{"formula": "transfer of the Cp ring from adsorbed Al(N(CH3)2)2(Cp) to the Al-terminated RuAl(100) surface, leaving Al(N(CH3)2)2*", "xc": "harmonic transition-state theory on optB88-vdW//rev-vdW-DF2", "remark": "the same calculation in rev-vdW-DF2 missed its lab check on barriers; an adsorbate's ring lies on the surface, and has nearly left its metal", "lg(k_fwd/s⁻¹) at 200 °C": 9.3, "lg(k_fwd/s⁻¹) at 300 °C": 10.2, "lg(k_fwd/s⁻¹) at 400 °C": 10.8}
{"formula": "monoclinic hafnium oxide", "sg": "P21/c, #14", "case": "N_i–Ta_Hf, charge -3, spin 1/2, about C1 symmetry, nucleus: Ta with 6 O at 1.98 to 2.33 Å and 1 N at 2.10 Å, part of the defect and with the most spin", "xc": "r2SCAN on HSE06 geometries", "spin density integrated over the atom's Voronoi cell [electrons]": 0.624}
{"formula": "V_O carrying 2 extra H atoms near the amorphous Al2O3/single-layer WSe2 interface", "case": "1.7 Å into the a-Al2O3 from interface 1", "xc": "r2SCAN+rVV10", "remark": "one site in one model; shallow levels aren't counted; includes a wider rearrangement of the stack", "most stable charge state for E_F at the valence band maximum of monolayer WSe2 [e]": 2, "stable charge state with the Fermi level at the conduction band minimum of monolayer WSe2 [e]": 0.00}
{"formula": "Si2N2O", "sg": "Cmc21", "case": "Sb on Si's site, net spin 0 μB at charge -1 and 1 μB at charge -2", "xc": "HISS", "remark": "one charge is never the lowest (negative U); the same atoms are lower as another defect; such values missed their lab check", "vertical photoionisation energy for electron release from charge state -2 [eV]": 2.73, "vertical emission energy for radiative hole capture at charge state -2 [eV]": 4.70}